## calcium silver tin germanide CaAg2SnGe (space group Cmcm)
DFT-LDA results
remark: doubtful: it includes the strain energy of another functional's geometry
energy of mixing from CaAg2Ge2 and CaAg2Sn2 in the I4/mmm structure: 9.929 meV/atom